DFT results

## otherwise clean Si(001)-2×1, band of the antisymmetric Si-H stretch of SiH2 bonded to Ge and Si (one mode per cell) at the reacting site before the step SiH2* → SiH* + H* (bridging neighbouring atoms of two dimers in one row (Si and Ge)), 2.4 nm² cell
DFT (PBEsol) results
harmonic frequency: 2107 cm-1

## α-cristobalite SiO2(101) with 4.9 single silanols per nm², band of the Si-O stretch of OH bonded to Si (mixed with the bend of OH bonded to Si; motion of the slab's own bonds; 5 modes per cell) at the reacting site before the step O-H* + Hf(OMe)4 → O-Hf(OMe)3* + MeOH, 1.6 nm² cell
r2SCAN+rVV10 results
remark: such values missed their lab check in r2SCAN+rVV10
intensity-weighted average harmonic wavenumber: 916 cm-1
harmonic wavenumber after deuteration (H → D): 887 cm-1